Simulation summary

| compound | symmetry | method | magnetization M [μ_B/atom] |
|---|---|---|---|
| AcNiBi2 | P4/nmm | GGA-PBEsol | 0.00 |